| Compound | Space group | System | Functional | Remark | Result |
|---|---|---|---|---|---|
| Si(111) slab bearing a single chemisorbed OH on every top-layer atom | - | band of the bend of OH bonded to Si (4 modes per cell) at the reacting site after the step O-H* + MoO2Cl2 → O-MoO2Cl* + HCl, A_cell = 1.2 nm² | PBEsol | not checked against measurements; an idealized termination; the product may have lower forms; rough, from few k-points | infrared intensity (per cell, summed over both in-plane directions) 600 km/mol |
| clean Ru(0001) surface | - | band of the bend of CH bonded to two C and Ru (mixed with the C-C stretch of CH bonded to two C and Ru; the highest in wavenumber of 7 such; 2 modes per cell) at the reacting site after the step RuCp2 → Ru(C5H5)* + C5H5*, A_cell = 1.0 nm² | r2SCAN+rVV10 | such values missed their lab check in r2SCAN+rVV10; the product may have lower forms | harmonic wavenumber (intensity-weighted mean) 1441 cm-1; harmonic wavenumber with D in place of H 1323 cm-1 |
| tetragonal HfSiO4 | #141 | silicon-yttrium pair (Si_Hf–Y_Hf), charge 0, spin 1/2, about Cs symmetry, nucleus: Hf with 8 O at 2.11 to 2.29 Å, 4.64 Å from the atom with the most spin | HSE06 | a lower, rearranged state exists | net spin on the atom (in its Voronoi cell) -0.001 electrons |
| Y3Al5O12 garnet | - | substitutional vanadium impurity at the yttrium site | r2SCAN with HSE06 band edges | a further charge may be stable; this method missed its lab check | highest stable charge 2 e; lowest stable charge -1 e |
| Sn atom at the Mo/Ta coincidence interface with Mo(110) ∥ bcc Ta(110) | - | energetically preferred site, coverage of one solute per 0.63 nm², surface cells matched 9:8, misorientation 19.5°, Ta in-plane strains 1.1% and 1.1% | r2SCAN | an idealized interface, with no sites tried inside the Ta; an atom of the conductor has entered the other material | shortest Sn-Mo distance from the solute 2.78 Å; shortest Sn-Ta distance from the solute 2.91 Å; Bader charge of the Sn solute -0.30 e; Voronoi volume of the Sn solute 16.7 Å³ |
| Ga-Zn-O in the amorphous phase (Ga:Zn at. ratio 5:1) | - | Ga atom (bonded to 4 O; 3.26 Å from the defect) at an O vacancy (charge 0; the missing O was bonded to 3 Ga; nearest metals Ga at 1.4 Å, Ga at 1.6 Å, Ga at 2.6 Å, Ga at 3.3 Å and Ga at 3.3 Å) | LAK on r2SCAN geometries | such values missed their lab check; a learned potential made the glass; includes a lasting rearrangement of the glass | quadrupole coupling C_Q of ⁷¹Ga 25.4 MHz |
| monoclinic InGaZnO4 | #10 | vacancy-hydrogen pair (V_In–H_i), ordered cation arrangement, at the In site with 6 O nearest neighbours, mean distance 2.19 Å, net magnetization 2 μB in charge state +2 and 1 μB in charge state +1 | HSE06 | the same atoms are lower as another defect; such values missed their lab check | relaxation energy (charge +1, from the geometry of charge +2) 2.05 eV |
| In-Zn-O in the amorphous phase (In:Zn at. ratio 1:5) | - | O atom (bonded to 2 In and 2 Zn; 3.45 Å from the defect) at an O vacancy holding one H (charge +1; as H on metal; the missing O was bonded to 4 Zn; nearest metals Zn at 1.9 Å, Zn at 1.9 Å, Zn at 2.1 Å, Zn at 2.6 Å and Zn at 3.2 Å) | r2SCAN | such values missed their lab check; a learned potential made the glass | quadrupole coupling C_Q of ¹⁷O 2.27 MHz; field-gradient asymmetry η 0.22 |